DFT results

[HSE06 (partly with r²SCAN force constants) + T-matrix and Boltzmann transport] ZnInGaO4 (space group R3m), Fe on In's site, ordered model, neutral, 5 unpaired electrons, 1e20 defects/cm³, averaged over directions (remark: the same calculation in r2SCAN missed its lab check; leaves out scattering by the defect's spin or reorientation; the real, disordered material conducts heat much less well): lattice thermal conductivity κL at room temperature for a boundary mean free path of 20 nm = 5.65 W m-1 K-1, lattice thermal conductivity κL at room temperature for a boundary mean free path of 100 nm = 10.1 W m-1 K-1, lattice thermal conductivity κL at room temperature for a boundary mean free path of 1000 nm = 17.2 W m-1 K-1
[PBEsol on HSE06 geometries] monoclinic HfO2, scandium-for-hafnium substitution, charge 0, spin 1/2, about C1 symmetry, nucleus: Hf with 7 O at 2.04 to 2.23 Å, 2.23 Å from the atom with the most spin (remark: a lower, rearranged state exists): net unpaired spin inside the atomic Voronoi polyhedron = -0.009 electrons
[BEEF-vdW on rescaled rev-vdW-DF2 geometries] Pt-substituted RuAl(110) (one Al replaced in the terminating Al/Ru plane) (remark: the same calculation in rev-vdW-DF2 missed its lab check on pure metals): formation energy of substitutional Pt on the Al site (referenced to the elemental solids) = 1.38 eV, energy of segregation from the corresponding site 4.2 Å deep to this site (negative if favorable) = -0.43 eV
[r²SCAN with HSE06 band edges] α-Al2O3, boron-for-oxygen substitution, chemical potentials referenced to the elemental phases (remark: not checked against measurements): midgap formation energy = 10.68 eV, most stable charge state with the Fermi level at midgap = 2 e
[r²SCAN+rVV10] (10-10)-oriented 180° domain wall in Al0.917Lu0.083N with the wurtzite structure, IDB*-type inversion domain wall (zigzag), one random occupation of a 216-site cell: Al mean bond length (domain interior) = 1.899 Å, Lu mean bond length (domain interior) = 2.132 Å, avg. Al bond length, DW region = 1.893 Å, avg. Lu bond length, DW region = 2.172 Å
[B3LYP-D4/C-PCM] the first intermediate in the aqueous cleavage of the Si-As bond of SiH2(OH)-AsH2 (a cluster model of arsenic-doped silicon) by F⁻, 3 further explicit waters, etchant at 1 mol/L, associative path; at this point: adduct: distance between the central Si and the leaving As = 2.560 Å, new-bond length d(Si–F) = 1.762 Å, bond angle between the newly attached and departing groups = 178 °
[LAK on r²SCAN geometries] amorphous InGaO_x (In/Ga = 2/1), O vacancy holding one H (charge 0; as H on metal; the missing O was bonded to 2 In and 1 Ga; nearest metals Ga at 1.9 Å, In at 2.2 Å, In at 2.3 Å, In at 3.4 Å and In at 3.5 Å) (remark: not checked against measurements; a learned potential made the glass; this form is never the stable one in HSE06): RMS field spread σB of the whole In, Ga and H EPR hyperfine pattern about its center of gravity = 581.0 mT, standard deviation of the full EPR spectrum due to In, Ga and H hyperfine splittings excluding the largest-contributing nucleus = 11.1 mT, normalized participation ratio of the spin density (~180-atom cell) = 0.026
[transition-state theory on r²SCAN+rVV10] bare Cu(111), reaction CoCp2 → Co(C5H5)* + C5H5* (CoCp2 = bis(cyclopentadienyl)cobalt) at a full inhibitor layer of aniline (bound by aniline → C6H6N* + ½ H2; 5.4 per nm²), less one molecule per cell,, 1.48 nm² cell, gas at 10 Pa (remark: not checked against measurements; a surface atom is drawn up, over an unknown barrier; from a constrained structure, not a true saddle; the final products' energy is unknown; with estimated vibrations): log10 of the net rate per site in s⁻¹ at 150 °C, for this reaction in the absence of competing ones = -36.7, log10 of the net rate per site in s⁻¹ at 250 °C, for this reaction in the absence of competing ones = -29.7, log10 of the net rate per site in s⁻¹ at 350 °C, for this reaction in the absence of competing ones = -24.9
[HSE06-D3(BJ)//r²SCAN+rVV10] amorphous Si2N2O with surface coverages of 1.7 nm⁻² for NH2, 3.4 nm⁻² for OH and 3.4 nm⁻² for NH, reaction O-H* + MoO2Cl2 → O-MoO2Cl* + HCl at a full inhibitor layer of (dimethylamino)trimethylsilane (bound by SiMe3(NMe2) + H* → SiC3H9* + C2H7N; 2.5 per nm²), less one molecule per cell,, 1.18 nm² supercell (remark: not checked against measurements; its edge-sharing tetrahedra may be unusually reactive; one patch of a glass that a learned potential made; the slab has a lower form): ETS relative to the separated reactants = -0.74 eV, activation energy from the adsorbed state = 0.52 eV, ΔE_rxn (separated reactants → separated products) = -0.55 eV
[LAK on r²SCAN geometries] amorphous In-Ga-Zn-O (In:Ga:Zn = 2:1:3), Zn atom (bonded to 5 O; to 4 O without the defect; 3.57 Å from the defect) at an O vacancy (charge +2; the missing O was bonded to 2 In, 1 Ga and 1 Zn; nearest metals In at 2.2 Å, Ga at 2.3 Å, In at 2.3 Å, Zn at 2.9 Å and Zn at 3.4 Å) (remark: such values missed their lab check; a learned potential made the glass; includes a lasting rearrangement of the glass): ⁶⁷Zn quadrupole coupling constant (C_Q) = -32.9 MHz
[PBEsol ΔSCF on r²SCAN+rVV10 geometries] H-covered Ru(0001) (θ = 1 ML, fcc sites), C atom (in C3H7O; bonded to 3 H and C; one of 2 alike) of reacted acetone (turned into C3H7O (with H from the slab, on Ru)), coverage 0.99 × 10¹⁴ cm⁻² (remark: other products may be lower; the hole is probably overscreened in this small cell): BE(C 1s) relative to the Fermi edge with single-line experimental calibration = 284.72 eV
[ωB97M-V//ωB97X-D3(BJ)] gas-phase dissociation AlH(OMe) → Al(OMe) + H (remark: not checked against measurements): D_0 = 1.28 eV
[r²SCAN ΔSCF] amorphous GaZnO_x (Ga/Zn = 1/5), Zn atom (neighbours O at 1.94, 2.10 and 2.13 Å; H at 1.68 Å; nearest metal Zn at 2.71 Å; 1.68 Å from the defect) at interstitial H (charge -1; as H on metal; nearest metals Zn at 1.7 Å, Zn at 2.0 Å, Zn at 2.2 Å, Zn at 3.0 Å and Ga at 3.2 Å) (remark: not checked against measurements; a learned potential made the glass; usually not the lowest form at this charge; without the cell's charged background, about 0.2 eV higher per unit of positive charge): Zn 2p chemical shift in binding energy, referenced to the average of all Zn sites in the defect-free film = 0.03 eV
[r²SCAN+rVV10] clean Si(001)-2×1, strained by +1.5% in its plane, reaction As (second layer) + Si (top layer) → As (top layer) + Si (second layer) (direct exchange between the top two layers; the two bonded atoms swap places directly, with no adatom or vacancy to help), 2.44 nm² cell (remark: a bare dimer is flat rather than buckled in some state; on this stretched face a flat dimer may be lower): zero-point vibrational energy (ZPVE) correction to the reaction energy = 0.02 eV
[DFT (r2SCAN)] beta-Si3N4, phosphorus-for-silicon substitution, net magnetization 0 μB (q = -1), 1 μB (q = -2) (remark: it has rearranged away from the named sites; one charge is never the lowest (negative U); such barriers missed their lab check, and real ones can be far lower): electron capture barrier Eb (classical, CCD, initial charge state q = -1) = 0.27 eV, ΔEb for hole capture, q = -2 (classical, from potential energy curves along the configuration coordinate) = 2.10 eV
[scalar-relativistic CCSD(T)] an isolated pair of neutral Li and Br atoms, lowest electronic state found, relative to the separate atoms (remark: not checked against measurements): E_int at R = 1 Å = 26.94 eV, E_int at R = 1.1 Å = 17.91 eV, E_int at R = 1.2 Å = 11.16 eV, E_int at R = 1.3 Å = 6.208 eV, E_int at R = 1.4 Å = 2.662 eV, E_int at R = 1.5 Å = 0.172 eV
[ωB97M-V//r²SCAN+rVV10] a-SiO2 with 4.1 OH/nm², reaction O-H* + HfCl4 → O-HfCl3* + HCl (first ligand exchange), 1.45 nm² surface cell (remark: not checked against measurements; one patch of a glass that a learned potential made; the reference surface relaxed to a lower form): precursor-state adsorption energy before reaction (negative = bound) = -1.32 eV, ΔE_rxn from the separated reactants to the separated products = -0.64 eV, energy change from separated reactants to products still adsorbed on the surface = -1.03 eV, energy cost of desorbing the gaseous product from the surface = 0.39 eV
[DFT (r2SCAN)] WSi2 (space group I4/mmm), C11b phase, under uniaxial compressive stress along [100]: strain perpendicular to both the compression axis and [010] at 0.8% axial shortening = 0.1 %, strain perpendicular to both the compression axis and [010] at 2% axial shortening = 0.3 %, strain perpendicular to both the compression axis and [010] at 4% axial shortening = 0.6 %, strain perpendicular to both the compression axis and [010] at 6% axial shortening = 0.9 %, strain perpendicular to both the compression axis and [010] at 8% axial shortening = 1.3 %, strain perpendicular to both the compression axis and [010] at 10% axial shortening = 1.8 %
[LAK on r²SCAN geometries] amorphous Ga-Zn oxide (Ga:Zn = 2:1), O atom (bonded to 2 Ga and 1 Zn at 1.82 to 1.99 Å), defect-free, quenched sample 2 (remark: such values missed their lab check; a learned potential made the glass): ¹⁷O quadrupole coupling C_Q (eQV_zz/h) = 5.94 MHz
[hybrid DFT (HSE06)] H interstitial near the o-Hf0.5Zr0.5O2(100)/a-SiO2 interface, d = 0.9 Å from interface 1 into a-SiO2, bonding: 1 O (q = +1), 1 Si (q = -1) (remark: one site in one model; this method missed its lab check; includes rebonding): mass-weighted atomic displacement on charge capture or emission, ΔQ (+1/-1) = 9.7 amu^½ Å
[DFT (r2SCAN)] amorphous In-Ga-Zn-O (In:Ga:Zn = 1:3:6), Zn atom (bonded to 4 O; 2.60 Å from the defect) at interstitial H (charge -1; as a hydroxyl; nearest metals Zn at 2.5 Å, Zn at 2.5 Å, Zn at 2.6 Å, Zn at 2.8 Å and Zn at 3.0 Å) (remark: not checked against measurements; a learned potential made the glass; it may ionize in a larger cell; metals trap two of the electrons, and in HSE06 such forms are almost never as stable as charge +1; without the cell's charged background, about 0.2 eV higher per unit of positive charge; with the core hole its sign may differ): ΔEB(Zn 1s, initial state) with respect to the pristine-film Zn average = 0.18 eV, initial-state chemical shift of the Zn 1s XPS binding energy from the same atom's defect-free value = 0.00 eV
[DFT (LDA)] wurtzite-structure AlN with 27.1% of its cation sites occupied by Sc, no applied stress, one quasirandom Al35Sc13N48 supercell, single-domain homogeneous reversal by way of the h-BN-type structure: c-axis spontaneous polarization, half the polarization change on switching = 115.6 μC/cm2
[DFT (r2SCAN)] tetragonal (P42/nmc) HfO2 with Ca on 3.12% of the cation sites and compensating vacancies on 1.56% of the O sites, clamped to the polar phase's (111) plane at -2% biaxial strain, in its own lowest orientation, one quasi-random Hf31CaO63 cell (remark: the same calculation in r2SCAN+rVV10 missed its lab check; the tetragonal cell is distorted, and is tetragonal only on average): ΔE relative to the polar Pca2_1 film = 20.2 meV per formula unit
[ωB97M-V//ωB97X-D3(BJ)] the gas-phase dissociation ZrF4(SMe2)⁺ (in loosely held pieces) → ZrF3(SMe2)⁺ + F (remark: not checked against measurements): dissociation energy at 0 K = 3.59 eV
[DFT-PBEsol] InP (space group F-43m), under equibiaxial tensile strain in the (111) plane, relaxed along the normal (remark: not checked against measurements): theoretical biaxial strength at the first true-stress peak = 11.8 GPa, engineering strain at the ideal biaxial strength = 20 %
[LAK ΔSCF on r²SCAN geometries] amorphous In2O3, In atom (with a share of the trapped electrons; neighbours O at 2.16, 2.19, 2.24, 2.28 and 2.36 Å; nearest metal In at 3.07 Å; 1.8 Å from the defect) at an O vacancy (charge 0; the missing O was bonded to 4 In; nearest metals In at 1.6 Å, In at 1.8 Å, In at 2.4 Å, In at 2.5 Å and In at 3.7 Å) (remark: not checked against measurements; a learned potential made the glass): In 3d chemical shift in binding energy, referenced to the average of all In sites in the defect-free film = -0.30 eV
[r²SCAN+rVV10] C2H6 on Ir(111) with one fcc-hollow O per four surface Ir atoms in a (2×2) arrangement, 0.98 intact molecules per nm²: deformation energy of the substrate = 0.01 eV, adsorbate strain energy (distortion/interaction analysis) = 0.05 eV, adsorbate-surface interaction energy E_int at the adsorbed geometry = -0.53 eV, Ec^nl contribution to E_ads = -0.27 eV
[DFT-PBEsol] Gd-doped polar orthorhombic HfO2 (Pca2₁) with Gd on 6.25% of cation sites and charge-compensating vacancies on 1.56% of O sites, (111) film, +2% biaxial strain, one Hf30Gd2O63 SQS (remark: not checked against measurements): average low-frequency dielectric constant at constant strain = 26.0, εzz^S (static, z along the film normal) = 24.2, direction-averaged optical permittivity = 5.07, static dielectric tensor component ε11 at fixed strain, with 1 along the long axis a = 21.6, strain-clamped static dielectric constant εbb = 27.7, εcc(0) at fixed strain, c being the polar axis = 28.7
[hybrid DFT (HSE06)] polar orthorhombic (Pca21) ZrO2 with Ba on 3.12% of the cation sites and Nb on 6.25% of the cation sites, stress-free, one quasi-random Zr29Nb2BaO64 cell, single domain, axis 1 the long one and 3 along the polarization as counted from fluorite (remark: not checked against measurements): piezoelectric stress constant e33 = -1.69 C/m2, piezoelectric stress constant e31 = -2.85 C/m2, piezoelectric stress constant e32 = -2.04 C/m2, piezoelectric stress constant e15 = -0.34 C/m2, piezoelectric stress constant e24 = 0.78 C/m2
[ωB97M-V//r²SCAN+rVV10] a-Ta2O5 (4.7 OH/nm²), reaction pyridine → C5H5N(H)* (in which the surface's O-H bond parts, with what it took from the surface in brackets), 1.27 nm² supercell (remark: r2SCAN+rVV10 missed its lab check on barriers; from a constrained structure, not a true saddle; one patch of a glass that a learned potential made; the slab has a lower form): activation energy from the adsorbed state = 0.42 eV, ETS relative to the separated reactants = -1.09 eV
[ωB97M-V//r²SCAN+rVV10] AlMe3 adsorbed on Ge(100)-(2×1), with one OH and one H on each dimer, and every OH on the same side of the row, 0.78 intact molecules per nm² (remark: not checked against measurements; counts from the monomer, though the vapour can be largely dimers; at best metastable, as a reacted form is lower in r2SCAN+rVV10): Ead (negative values indicate attraction to the surface) = -1.55 eV
[DFT-PBEsol] C at the Σ11 (113)[1-10] symmetric tilt grain boundary in bcc Mo, 1.01 solute atoms per nm² (remark: the same calculation in r2SCAN missed its lab check): strongest-binding-site segregation energy, relative to the most stable site in bulk Mo (negative if bound) = -3.05 eV